Calculated properties

[r²SCAN with HSE06 band edges] Sr2O(CN2) (R-3m), La on Sr's site (remark: further charges may be stable): number of unpaired electrons in the +1 charge state = 0.00, number of unpaired electrons in the 0 charge state = 1
[DD-RSH-CAM] triclinic K3Ge(OH)S3·H2O (P-1, no. 2), cobalt substitutional on germanium (Co(Ge)) (remark: further charges may be stable): (0/1-) level relative to the valence band maximum = 1.54 eV, (0/1-) level's depth below the conduction band minimum = 4.31 eV, (1-/2-) level relative to the valence band maximum = 3.11 eV, (1-/2-) level's depth below the conduction band minimum = 2.74 eV
[HSE] diamond cubic elemental silicon, bismuth-bismuth pair (Bi(Si)–Bi(Si)): binding energy E_b for p-type limit, E_F = E_v (energy released on pairing) = -0.45 eV, binding energy E_b for E_F = E_v + E_g/2 (energy released on pairing) = -0.45 eV, binding energy E_b for n-type limit, E_F = E_c (energy released on pairing) = 0.14 eV, binding energy E_b for neutral pair from neutral constituents (energy released on pairing) = 0.14 eV
[DD-RSH-CAM] beta-gallium sesquioxide (C2/m, no. 12), palladium at an interstitial site (Pd(i)) (remark: further charges may be stable): emission linewidth at 300 K for hole capture by the +1 charge state = 0.77 eV
[HSE] α-quartz silicon(IV) oxide, boron diffusing interstitially, 1- charge state (remark: The r2SCAN search in the smaller supercell gave a path whose top lies 0.4 eV above this path's highest saddle in that same cell; this method missed its lab check): E_mig for diffusion in three dimensions = 2.54 eV
[r²SCAN] (10-11)-oriented rhombohedral LiSr3RuO6 surface (R-3c, no. 167), terminated by a half-occupied layer of LiSr over O: height of occupied surface states above the valence-band maximum (VBM) = 0.39 eV, scalar surface stress ½ Tr f (positive if tensile) = -1.4 N/m
[r²SCAN] (0001)-oriented hexagonal Y2Ru3Ir surface (P6_3/mmc, no. 194), terminated by a half-occupied layer of Ir over Y: scalar surface stress ½ Tr f (positive if tensile) = 2.8 N/m
[r²SCAN] spinel MnCr2S4 (Fd-3m): enthalpy of formation = -1.11 eV atom⁻¹
[r²SCAN] monoclinic trilead bis(orthophosphate) (C2/c, no. 15), (11-1) facet, terminated by O over PbO3: calculated band gap energy at the crystal face = 3.74 eV
[r²SCAN] 4H-carborundum, boron-vacancy pair (B(C)–V(C)): (1+/0) level relative to the valence band maximum = 1.50 eV, (0/1-) level relative to the valence band maximum = 1.69 eV
[r²SCAN] (110)-oriented A15 Nb3Ga surface, terminated by a half-occupied layer of Nb over Nb and Nb: WF = 3.83 eV
[r²SCAN with HSE06 band edges] rhombohedral Ba6SnNb4O18 (R-3m, no. 166), oxygen monovacancy (V(O)), 18h position, fractional coordinates 0.16, 0.84, 0.53 (remark: further charges may be stable): emission linewidth at 300 K for hole capture by the +1 charge state = 0.68 eV
[r²SCAN] α-aluminum(III) oxide, carbon-chlorine pair (C(Al)–Cl(O)) (remark: C_Al–Cl_O can rearrange into a lower defect): metastable (0/1-) level relative to the valence band maximum = 4.57 eV
[r²SCAN+rVV10] (10-12)-oriented hexagonal La2PtAs2 surface (P6_3/mmc, no. 194), terminated by La over a half-occupied layer of Pt and As: WF = 2.65 eV
[HSE] orthorhombic zinc silicon nitride (Pna2_1, no. 33), lithium substitutional on zinc (Li(Zn)) (remark: further charges may be stable): (0/1-) level relative to the valence band maximum = 0.59 eV, (0/1-) level's depth below the conduction band minimum = 4.24 eV
[r²SCAN with HSE06 band edges] cubic ZnBe3Te4 (P-43m, no. 215), zinc antisite on the tellurium site (Zn(Te)), under the most favorable growth conditions for the defect: formation energy E_f of the defect with charge +2 for a Fermi level at the top of the valence band = 1.87 eV, formation energy E_f of the defect with charge +1 for a Fermi level at the top of the valence band = 2.32 eV, formation energy E_f of the defect with charge 0 for a Fermi level at the top of the valence band = 3.49 eV, formation energy E_f of the defect with charge -1 for a Fermi level at the top of the valence band = 4.96 eV, formation energy E_f of the defect with charge -2 for a Fermi level at the top of the valence band = 7.46 eV, formation energy E_f of the defect with charge -3 for a Fermi level at the top of the valence band = 10.80 eV